Simulation summary

Within r2SCAN + a Boltzmann size-effect model, orthorhombic Ca2CdPt2 (space group Immm, #71) ((001) top surface, current along [100], single crystal with fully diffuse surfaces) (remark: not checked against measurements; its bulk resistivity comes from a calculation that missed its lab check) is found to have a square-wire resistivity at 295 K and 5 nm linewidth of 26.4 μΩ·cm, a square-wire resistivity at 295 K and 10 nm linewidth of 17.4 μΩ·cm and a square-wire resistivity at 295 K and 20 nm linewidth of 12.9 μΩ·cm. orthorhombic Au3Hf (space group Pmmn, #59) (averaged over orientations, single crystal with fully diffuse surfaces, with the a axis shorter than b) was studied in RPBE + a Boltzmann size-effect model (remark: not checked against measurements; its bulk resistivity comes from a calculation that missed its lab check), where its square-wire resistivity at 295 K and 5 nm linewidth equals 58.0 μΩ·cm, its square-wire resistivity at 295 K and 10 nm linewidth equals 41.2 μΩ·cm, its square-wire resistivity at 295 K and 20 nm linewidth equals 33.0 μΩ·cm and its square-wire resistivity at 295 K and 50 nm linewidth equals 28.3 μΩ·cm.